At the PBEsol ΔSCF on r2SCAN+rVV10 geometries level, a C atom (bonded to O and 2 C; one of 2 alike) of intact adsorbed 2,2,6,6-tetramethyl-3,5-heptanedione (enol) on amorphous Al2O3 with 7.2 OH groups/nm² (surface coverage 0.45 nm⁻²) (remark: not checked against measurements; one small patch, and a learned potential made the glass; the surface is metastable, as it has a lower form; less sure, as electrons probably drifted into a level that the hole pulls down) shows a core-level C 1s binding-energy shift (relative to C bonded to O and 2 C in gaseous Hthd, a mean over 2 such atoms) of 0.28 eV. According to HSE06, a complex of a Sc dopant on a Hf site and Li in an interstitial position in monoclinic HfO2 (charge +1, spin 1/2, about C1 symmetry, nucleus: O with 3 Hf at 2.04 to 2.16 Å, 2.73 Å from the atom with the most spin) (remark: the sign means little, as η is near 1) has a ¹⁷O quadrupolar coupling constant CQ of 0.99 MHz and an asymmetry parameter of the electric-field-gradient (EFG) tensor of 0.95. At the binary-encounter-Bethe (BEB) theory on G0W0 levels//ωB97X-D3(BJ) level, gaseous MnO2F (name: fluorodioxomanganese) (remark: not checked against measurements; a ground state's spin is unsure) shows a total electron-impact ionization cross section at 12 eV of 0.00317 Å², a total electron-impact ionization cross section at 15 eV of 0.266 Å², a total electron-impact ionization cross section at 20 eV of 1.55 Å², a total electron-impact ionization cross section at 30 eV of 3.67 Å², a total electron-impact ionization cross section at 50 eV of 5.93 Å² and a total electron-impact ionization cross section at 70 eV of 6.84 Å². According to optB86b-vdW on r2SCAN geometries, Zn diffusion by exchange with a vacancy in TaB2 in P6/mmm (replacing tantalum, with a tantalum-site vacancy as its partner) (remark: not checked against measurements) has a vacancy–solute binding energy, positive for attraction of 0.04 eV. According to r2SCAN, a Ga atom (bonded to 5 O; 2.58 Å from the defect) at an O vacancy (charge 0; the missing O was bonded to 1 In, 1 Ga and 1 Zn; nearest metals Zn at 1.5 Å, In at 1.6 Å, Ga at 2.6 Å, Ga at 3.3 Å and In at 3.7 Å) in non-crystalline InGaZnO4 formed by cooling at 3 kelvin per picosecond (remark: such values missed their lab check; a learned potential made the glass) has a gallium-71 quadrupolar coupling C_Q of 24.4 MHz and an EFG tensor asymmetry of 0.51. At the ωB97M-V//ωB97X-D3(BJ) level, gas-phase Al(CH3CH(CH3)O)(CH3)2 + CH3SH → Al(CH3CH(CH3)O)(CH3S)(CH3) + CH4 shows a quantum tunnelling correction factor at 100 °C from the Eckart model for the highest transition state of 2.7, a quantum tunnelling correction factor at 200 °C from the Eckart model for the highest transition state of 1.8, a quantum tunnelling correction factor at 300 °C from the Eckart model for the highest transition state of 1.5 and a quantum tunnelling correction factor at 400 °C from the Eckart model for the highest transition state of 1.3. At the r2SCAN level, O interstitial near the amorphous HfO2/amorphous InGaZnO4 interface (0.7 Å into the amorphous InGaZnO4 from interface 1, bonded to 1 In + 1 O at charge +1, bonded to 1 Ga + 1 In + 1 Zn at charge -2, Fermi level at the VBM of amorphous InGaZnO4, against O2 molecules) (remark: one site in one model; includes a wider rearrangement of the stack; the defect moves or rebonds away from this site; not converged with the cell's size; its depth differs with its charge; not checked against measurements) shows a formation energy of the defect with charge q = -2 of 3.63 eV. According to r2SCAN+rVV10, the band of the C-H stretch of CH3 bonded to C (the lower in wavenumber of 2 such; 2 modes per cell) at the reacting site after the step SiH3(NiPr2) → SiH3* + NiPr2* on clean (0001) surface of ruthenium (supercell cross-section 1.0 nm²) (remark: such values missed their lab check in r2SCAN+rVV10; the product may have lower forms) has an ω_harm (intensity-weighted mean) of 2872 cm⁻¹, an anharmonicity-corrected wavenumber (Morse model) of 2743 cm⁻¹ and a ν̃_harm with H replaced by ²H of 2086 cm⁻¹. According to harmonic transition-state theory on r2SCAN+rVV10//rev-vdW-DF2, chd* → cyclo[CH2CHCHCHCHCH]* + H* on Mo(110) with 1.8 CH2CHCHCH2 nm⁻² preadsorbed (1.12 nm² cell, chd: 1,3-cyclohexadiene) (remark: the same calculation in rev-vdW-DF2 missed its lab check on clean surfaces' barriers; the layer has a lower arrangement that the search missed; any barrier to entering the layer is left out; may be too fast, as any rise to the separated fragments isn't counted) has a log10 of the reactive uptake coefficient at 300 °C, excluding site blocking by the layer of 0.0. According to PBEsol on r2SCAN geometries, Be diffusion by exchange with a vacancy in VN in P-6m2 (replacing nitrogen, with a nitrogen-site vacancy as its partner) (remark: the same calculation in r2SCAN missed its lab check; a structure wasn't relaxed in its final electronic state) has a diffusion activation energy at constant vacancy concentration of 2.01 eV. At the r2SCAN level, a complex of As on the Ga site and As on the Ga site in GaAs (charge +2, atom: Ga with 4 As at 2.42 to 2.50 Å, 4.1 Å from the defect) shows a Ga Bader charge q (ground state) of 0.67 e and a defect-induced change in the Bader charge on gallium of 0.00 e. At the r2SCAN level, an O atom (bonded to 1 In and 2 Zn; 3.42 Å from the defect) at an O vacancy holding two H (charge 0; as two H on metals; the missing O was bonded to 2 In and 2 Zn; nearest metals In at 2.1 Å, Zn at 2.2 Å, Zn at 2.4 Å, In at 2.8 Å and Zn at 3.0 Å) in non-crystalline In-Zn oxide of metal composition In:Zn = 1:2 (remark: not checked against measurements; a learned potential made the glass; includes a lasting rearrangement of the glass; with the core hole its sign may differ) shows an initial-state oxygen 1s core-electron binding energy minus its mean value in the film without defects of -0.34 eV and an initial-state O 1s core-level shift (CLS) from the same atom's binding energy in the pristine structure of 0.06 eV. At the r2SCAN+rVV10 on rev-vdW-DF2 geometries level, an ordered monolayer of the sulfonic acid C6H6O3S (R-SO3H → RSO3* + ½ H2, R = phenyl) on (111) face of bare iridium (Γ = 5.24 molecules nm⁻², 2/cell) (remark: this kind of calculation missed its lab check; such changes were mostly too negative) shows a work-function modification Δϕ due to the coating of -3.59 eV. At the HSE06 level, a complex of a Cd dopant on an In site and a Se dopant on a P site in InP (most favourable atomic arrangement for each defect charge) shows a defect relaxation volume for q = 0 of 6.8 Å³, a strain derivative of the formation energy in charge state 0 under tensile biaxial strain in the (001) plane of -27 meV/%, a strain sensitivity of the defect formation energy under [110] uniaxial tensile stress, signed minimum over orientations (q = 0) of -15 meV/% and a rate of change of the formation energy with uniaxial-stress tensile strain along [110], q = 0, highest value over orientations of -12 meV/%. At the B2GP-PLYP-D3(BJ)//ωB97X-D3(BJ) level, the gas-phase dissociative electron attachment e⁻ + Zr(OMe)3(OSiMe3) → Zr(OMe)3 + OSiMe3⁻ (remark: not checked against measurements) shows a thermochemical threshold Eth(0 K) of 2.86 eV. According to binary-encounter-Bethe (BEB) theory on G0W0 levels//ωB97X-D3(BJ), gaseous InBr3(CO) (name: tribromo(carbonyl)indium) (remark: not checked against measurements) has an electron ionization (EI) cross-section peak energy of 68 eV. At the r2SCAN level, MgZnO2 (Pmc2₁) with 6.25% Al substitution for Mg (1.3×10²¹ cm⁻³) (ordered alloy, neutral dopants in a periodic supercell, undoped r2SCAN lattice parameters, without SOC) (remark: not checked against measurements) shows a Fermi velocity relative to that of the undoped band, corrected for supercell zone folding of 1, a spectral weight retained by the unfolded band at EF of 98 %, a contribution of aluminum orbitals to the band on the Fermi surface (FS) of 1.0 % and a projection of the pristine host band onto the atom the dopant replaces, at the Fermi surface of 0.6 %. According to r2SCAN-D4/SMD//B3LYP-D4, neutral Si–Ge bond hydrolysis in SiH2(GeH3)–GeH3 (SiGe cluster model) in water (microsolvated by 4 additional waters, in pure water, direct adduct-free channel) (remark: this method missed its lab check) has a ΔGRC relative to isolated reactants (T = 25 °C) of 22.0 kJ/mol, a ΔG‡(TS1) from separated reactants for Si–O formation, Si–Ge cleavage and H transfer at 25 °C of 115.8 kJ/mol, a Gibbs free energy of the intermediate (bond cleaved, new group on the central atom) relative to the separated reactants at 25 °C of 88.4 kJ/mol, a ΔG‡ of TS2 (2 H transfers) measured from the separated reactants at 25 °C of 84.3 kJ/mol and a product-complex free energy at 25 °C, referenced to the free reactants of -23.1 kJ/mol. At the r2SCAN+rVV10 level, Pr-doped monoclinic Hf0.5Zr0.5O2 (P21/c) with Pr on 12.5% of cation sites and charge-compensating vacancies on 3.12% of O sites (no applied stress, one SQS realization with cell contents Hf14Zr14Pr4O62) shows a mean Bader charge on Pr atoms of 2.22 e, a mean Bader charge on Hf atoms of 2.71 e, a mean Bader charge on Zr atoms of 2.67 e and a mean Bader charge on O atoms of -1.36 e. According to PBEsol, the band of the scissor of CH2 bonded to C and N (mixed with the antisymmetric deformation of CH3 bonded to N; antisymmetric deformation of CH3 bonded to C; 4 modes per cell) at the reacting site after the step Hf(NEtMe)4 → Hf(NEtMe)3* + NEtMe* on bare Ge(100), with buckled dimers (p(2×2)) (1.3 nm² cell) (remark: not checked against measurements; another conformer than in r2SCAN+rVV10; the product may have lower forms) has an integrated IR absorption intensity per cell, polarised along the surface normal of 5.2 km/mol. At the r2SCAN+rVV10 level, tantalum cluster (n = 6) on a bare RuAl(110) substrate (minimum-energy configuration found, non-reacted with the surface) (remark: this method missed its lab check; the program warned about an electronic state; the slab's magnetism may be an artefact) shows an island binding energy per atom with respect to well-separated adatoms (> 0 if bound) of 0.05 eV, a detachment energy of one atom to an isolated adatom of 0.12 eV, a formation energy per atom with respect to bulk metal of 0.72 eV, a binding energy per atom relative to free atoms (positive = bound) of 7.59 eV, a binding energy relative to separate adsorbed clusters of 4 and 2 atoms (positive if bound) of 0.98 eV and a binding energy relative to separate adsorbed clusters of 3 and 3 atoms (positive if bound) of 0.76 eV. According to ωB97M-V/SMD//B3LYP-D4, the aqueous cleavage of the Si-Ge bond of Si(OH)F2-GeH3 (a cluster model of SiGe) by HF (3 further explicit waters, etchant at 1 mol/L, associative path) (remark: this method missed its lab check) has a ΔGRC relative to isolated reactants (T = 25 °C) of 22.7 kJ/mol, a Gibbs activation energy ΔG‡ of TS1 measured from the separate reactants (2 H transfers with formation of the Si-F bond, 25 °C) of 36.2 kJ/mol, a relative Gibbs energy of the intermediate adduct (25 °C, separated reactants taken as zero) of 12.7 kJ/mol, a Gibbs free energy of TS2 (Si–Ge bond cleavage with 2 H transfers) relative to the separated reactants at 25 °C of 72.4 kJ/mol and a product-complex free energy at 25 °C, referenced to the free reactants of -83.4 kJ/mol. At the RPBE//rev-vdW-DF2 level, the reaction Ni(dmap)2* → Ni(CH3N(CH3)CH2C(CH3)O)(dmap)* + H* on Ni/Si-terminated NiSi(111) precovered with 2.6 Si per nm² (1.54 nm² cell, dmap: 1-dimethylamino-2-propoxide) (remark: the barrier may be too high, as the path starts above the reactants' lowest state) shows an energy barrier for the surface reaction from the adsorbed initial state of 0.98 eV and an ETS − E(gas-phase reactant) of 0.68 eV. According to r2SCAN+rVV10 on r2SCAN geometries, one Ag atom incorporated in the a-SiC:H network with 42% H (Fermi energy at midgap) (remark: not checked against measurements; the glass is a bond-switching model; no lower charge was tried) has a minimum-energy charge state q of -1 e.